[DFT-r2SCAN] rhombohedral NiRu5(10-10) (R32, no. 155), d_slab = 8.0 Å: density of states N(E) averaged over approximately EF ± 0.2 eV = 1.377 states/eV per atom
[DFT-HSE06] rhombohedral AcKSeTe (R3m, no. 160): theoretical largest gap near EF = 2.799 eV, theoretical HOMO-LUMO gap = 2.799 eV
[DFT-r2SCAN] tetragonal FeMg6MnO8 (P4/mmm, no. 123) (remark: doubtful: the run may have ended in a false, metastable or unconverged electronic or spin state): density of states N(E) averaged over approximately EF ± 0.4 eV = 0.164 states/eV per atom
[MACE-MPA-0 (machine-learned potential)] La2InGe2 (P4/mbm): Voigt–Reuss–Hill shear modulus = 31.80 GPa, Young's modulus (Voigt–Reuss–Hill average) = 81.31 GPa, c11 = 77.94 GPa, c12 = 42.62 GPa, c13 = 51.04 GPa, c33 = 122.8 GPa
[PBEsol+U] AlVO4 (F-43m), Pb substituting for Al, 1 in 8: total magnetization of the cell = 1 μB, maximum site-projected spin moment = 0.226 μB
[r²SCAN+rVV10] orthorhombic GaIn2N5Sc2 (Immm, no. 71), Ti_Sc center, sublattice concentration 1/6: substitutional energy = 1.30 eV
[GW (G₀W₀@r²SCAN)] CdGe2O5 (P-1), Au substituting for Cd, 1 in 4: theoretical largest gap near EF = 2.628 eV, theoretical HOMO-LUMO gap = 2.628 eV
[SevenNet-l3i5 (machine-learned potential)] Fe2PtNi (I4/mmm), neutral Ni vacancy, 32-atom cell, from the pure elements: defect formation enthalpy ΔHf = 1.59 eV
[DFT-PBEsol] monoclinic BaMn2O14Si4Sr2 (C2, no. 5), v_Mn^0 center (4-fold site), periodic cell with 46 atoms: theoretical HOMO-LUMO gap = 0.091 eV
[DFT-PBEsol] delafossite CuAlO2 (R-3m), (11-20) surface, 5.7 Å film: theoretical VBM–CBM gap = 1.57 eV
[HSE12s] orthorhombic Ba4BiI5(100) (Immm, no. 71), d_slab = 5.2 Å: electron affinity (EA) = 2.08 eV
[DFT-HSE06] monoclinic N7Nb2Ta2Ti3 (Cm, no. 8): density of states N(E) averaged over approximately EF ± 0.4 eV = 0.366 states/eV per atom
[DFT-r2SCAN] monoclinic Co4Fe4Mn2PdPt (C2/m, no. 12): magnetic moment = 2.37 μB per atom
[HISS] triclinic CuO6Ta2 (P-1, no. 2), Ti_Ta center, sublattice concentration 1/8 (remark: not the ground state): theoretical HOMO-LUMO gap = 2.652 eV, total magnetization of the cell = 3 μB, maximum site-projected spin moment = 0.806 μB
[DFT (LDA)] cubic MgSe (I-43m, no. 217): theoretical VBM–CBM gap = 2.55 eV; vs expt.: MgSe (zincblende, F-43m): band gap = 4.0 eV
[DFT-PBEsol] tetragonal Al4Li3Mg (P-4m2, no. 115), Mg_Al^0 center (next to 4 Al and 8 Li), 32-atom host supercell, chemical potentials taken from the elemental phases (remark: doubtful: it relaxed to a cell whose proportions differ from the given one's by over 8%): defect formation enthalpy ΔHf = 0.18 eV